| Compound | Space group | Theory | Volume [Å³/atom] |
|---|---|---|---|
| SSeSnSr | Cm | HSE06 | 28.4 |